CdCO3 (R32) by r²SCAN → magnetic moment 0.0 μB per atom
AgPbF6 (P-1) by r²SCAN → magnetic moment 0.0 μB per atom
PtBe2 (Cmcm) by r²SCAN → magnetic moment 0.0 μB per atom
CaAlF5 (C2221) by r²SCAN → magnetic moment 0.0 μB per atom
Li8Bi2O7 (C2/m) by r²SCAN → magnetic moment 0.0 μB per atom
URhC2 (P4/nmm) by r²SCAN → magnetic moment 0.0 μB per atom
NiMn2O4 (Fd-3m) by r²SCAN → magnetic moment 0.9 μB per atom; vs lab value: saturation moment per atom = 0.25 μB (spinel)
Th2URe2 (P4/mbm) by r²SCAN → magnetic moment 0.0 μB per atom
wurtzite MnO (P63mc) by r2SCANh → magnetic moment 0.0 μB per atom
Li2GeTeO6 (R3) by GGA-PBE → magnetic moment 0.0 μB per atom
Na2InBi (P4/mmm) by r²SCAN → magnetic moment 0.0 μB per atom
Cr2NiBe2 (I4/mmm) by r²SCAN → magnetic moment 0.0 μB per atom